DFT results

PBEsol ΔSCF on r2SCAN+rVV10 geometries predicts that a Mo atom (bonded to 2 O and 2 Cl, and to Pd of the surface) of intact adsorbed MoO2Cl2 on bare Pd(111) (coverage 0.95 per nm²) (remark: its lab check passed, but had no case like this; its calibration, in a metal, may not carry over; at best metastable, as a reacted form is lower; less sure for a transition metal in a compound) has a core-level Mo 3d5/2 binding energy (from the Fermi level, calibrated to one measured line) of 229.65 eV. PBEsol ΔSCF on r2SCAN+rVV10 geometries predicts that a surface Mo atom (bonded to 10 Mo, and to Br and Ti of the adsorbate; 0.1 Å above the adsorbate-free surface's top heavy atom; one of 2 alike) beside intact adsorbed TiBr4 on adsorbate-free Mo (110) facet (coverage 0.89 per nm²) (remark: its lab check passed, but had no case like this; partly dissociated, with a bond stretched by over 18%; at best metastable, as a reacted form is lower) has a core-level Mo 3d5/2 binding energy (from the Fermi level, calibrated to one measured line) of 227.80 eV and a core-level Mo 3d5/2 binding-energy shift (relative to the substrate's own line) of -0.10 eV. RPBE ΔSCF on r2SCAN+rVV10 geometries gives a Mo atom (bonded to 2 O and 2 Cl, and to Cu of the surface) of intact adsorbed MoO2Cl2 on adsorbate-free Cu (100) facet (coverage 0.99 per nm²) (remark: its lab check passed, but had no case like this; its calibration, in a metal, may not carry over; at best metastable, as a reacted form is lower; less sure for a transition metal in a compound) a core-level Mo 3d5/2 binding energy (from the Fermi level, calibrated to one measured line) of 229.51 eV. r2SCAN ΔSCF on r2SCAN+rVV10 geometries predicts that a Mo atom (bonded to 6 C, and to Ga of the surface) of intact adsorbed Mo(CO)6 on clean GaN(10-10) slab (coverage 1.01 per nm²) (remark: its lab check passed, but had no case like this; its calibration, in a metal, may not carry over; less sure for a transition metal in a compound) has a core-level Mo 3d5/2 binding energy (from the vacuum level of the adsorbate-free surface, calibrated to one measured line) of 233.96 eV. HSE06 ΔSCF on r2SCAN+rVV10 geometries predicts that a Mo atom (in F5Mo; bonded to 5 F, and to O of the surface) of reacted MoF6 (split into F5Mo (on O and Sn) and F (on Sn)) on bare r-SnO$_2$(110) (rutile phase) (coverage 0.78 per nm²) (remark: its lab check passed, but had no case like this; its calibration, in a metal, may not carry over; other products may be lower; less sure, as electrons probably drifted into a level that the hole pulls down; functionals disagree widely; less sure for a transition metal in a compound) has a core-level Mo 3d5/2 binding energy (from the vacuum level of the adsorbate-free surface, calibrated to one measured line) of 241.90 eV. HSE06 ΔSCF on r2SCAN+rVV10 geometries gives a Mo atom (bonded to 6 F, and to 2 O of the surface) of intact adsorbed MoF6 on hydroxylated monoclinic (-111) HfO$_2$ with surface densities of 2.3 × 10¹⁴ cm⁻² terminal OH, 2.3 × 10¹⁴ cm⁻² bridging OH and 2.3 × 10¹⁴ cm⁻² H$_2$O (coverage 0.76 per nm²) (remark: its lab check passed, but had no case like this; its calibration, in a metal, may not carry over; a bond of the surface opens; less sure, as electrons probably drifted into a level that the hole pulls down; functionals disagree widely; less sure for a transition metal in a compound) a core-level Mo 3d5/2 binding energy (from the vacuum level of the adsorbate-free surface, calibrated to one measured line) of 240.57 eV. PBEsol ΔSCF on r2SCAN+rVV10 geometries predicts that a Mo atom (in a molecule with no bond to the surface; bonded to 4 N) of intact adsorbed Mo(NtBu)2(NMe2)2 on SiO$_2$(101) (α-cristobalite, single SiOH: 4.9 nm⁻²) (coverage 0.61 per nm²) (remark: its lab check passed, but had no case like this; its calibration, in a metal, may not carry over; less sure for a transition metal in a compound) has a core-level Mo 3d5/2 binding energy (from the vacuum level of the adsorbate-free surface, calibrated to one measured line) of 235.68 eV.